{"compound": "aqueous Si-O scission with OH⁻ as the etching species (SiF3-OSiH3 cluster for SiO2)", "system": "microsolvated by 6 extra waters, 1 mol/L etchant, associative route", "method": "PBE0-D3(BJ)/SMD//B3LYP-D4", "remark": "this method missed its lab check", "relative Gibbs energy of transition state 5 (Si–O scission, 25 °C, separated reactants = 0) [kJ/mol]": -24.8, "Gibbs free energy change from the separated reactants to the product complex at 25 °C [kJ/mol]": -60.4}